Mo (No. 229), Cr solute–vacancy exchange jump into a neighboring Mo site, 2.73 Å jump with fractional vector 0.5, 0.5, 0.5
functional: r2SCAN
remark: not checked against measurements
activation barrier for the jump: 1.14 eV

AlNb3 (No. 223), exchange of a host Nb atom with a neighboring Nb vacancy, 3.18 Å jump with fractional vector -0.25, 0.5, -0.25
functional: r2SCAN
remark: not checked against measurements; the lattice has imaginary phonons in one or more functionals
activation barrier for the jump: 1.37 eV

Ru (P63/mmc), jump of one solute Al atom into a neighboring Ru vacancy, 2.7 Å jump with fractional vector 1, 1, 0
functional: RPBE
remark: not checked against measurements
activation barrier for the jump: 0.77 eV

Al (No. 225), Mn solute–vacancy exchange jump into a neighboring Al site, 2.83 Å jump with fractional vector 0, 0.5, 0.5
functional: RPBE
remark: not checked against measurements
activation barrier for the jump: 0.94 eV

Ni2Si (Pnma), jump of one host Ni atom into a neighboring Ni vacancy, 2.56 Å jump with fractional vector -0.13, 0, -0.35, from the 4c Ni site whose nearest neighbor is Si at 2.32 Å to the 4c Ni site whose nearest neighbor is Si at 2.29 Å
functional: RPBE
remark: not checked against measurements
activation barrier for the jump: 0.97 eV
backward hop barrier: 0.96 eV

Ta (No. 229), Rh solute–vacancy exchange jump into a neighboring Ta site, 2.86 Å jump with fractional vector 0.5, 0.5, 0.5
functional: PBEsol
remark: not checked against measurements
activation barrier for the jump: 1.27 eV

AlMo3 (No. 223), exchange of a host Al atom with a neighboring Al vacancy, 4.28 Å jump with fractional vector 0.5, 0.5, 0.5
functional: PBEsol
remark: not checked against measurements
activation barrier for the jump: 7.84 eV

TiSi2 (No. 63), exchange of a host Ti atom with a neighboring Ti vacancy, 3.53 Å jump with fractional vector 1, 0, 0
functional: RPBE
remark: not checked against measurements
activation barrier for the jump: 5.14 eV

Au (No. 225), Mo solute–vacancy exchange jump into a neighboring Au site, 2.92 Å jump with fractional vector 0, 0.5, 0.5
functional: PBEsol
remark: not checked against measurements; sensitive to the k-points; not relaxed in its magnetic state; may depend on the cell's size
activation barrier for the jump: 1.27 eV

CaSi2 (No. 166), exchange of a host Si atom with a neighboring Si vacancy, 3.87 Å jump with fractional vector 0, 1, 0, from the 6c Si site whose nearest neighbor is Si at 2.43 Å to an equivalent one
functional: RPBE
remark: not checked against measurements; the jump passes through an intermediate minimum
activation barrier for the jump: 1.28 eV

WAl5 (No. 182), exchange of a host Al atom with a neighboring Al vacancy, 2.79 Å jump with fractional vector 0.33, 0.66, 0, from the 6g Al site to an equivalent one
functional: PBEsol
remark: not checked against measurements
activation barrier for the jump: 0.57 eV

W (No. 229), In solute–vacancy exchange jump into a neighboring W site, 2.74 Å jump with fractional vector 0.5, 0.5, 0.5
functional: r2SCAN
remark: not checked against measurements
activation barrier for the jump: 0.52 eV

Mo5Si3 (No. 140), exchange of a host Si atom with a neighboring Si vacancy, 3.33 Å jump with fractional vector 0.17, -0.17, -0.5, from the 8h Si site to an equivalent one
functional: r2SCAN
remark: not checked against measurements
activation barrier for the jump: 3.00 eV

ZrAl (Cmcm), jump of one host Al atom into a neighboring Al vacancy, 4.28 Å jump with fractional vector 1, -0.14, 0.5
functional: r2SCAN
remark: not checked against measurements; not relaxed in its magnetic state; may depend on the cell's size; another atom leaves its site on the way
activation barrier for the jump: 4.89 eV

ZrSi (No. 63), exchange of a host Si atom with a neighboring Si vacancy, 3.76 Å jump with fractional vector 0, 0, -1
functional: RPBE
remark: not checked against measurements
activation barrier for the jump: 4.39 eV

NiAl3 (No. 62), exchange of a host Al atom with a neighboring Al vacancy, 2.83 Å jump with fractional vector 0, -0.39, 0, from the 8d Al site to an equivalent one
functional: RPBE
remark: not checked against measurements
activation barrier for the jump: 0.83 eV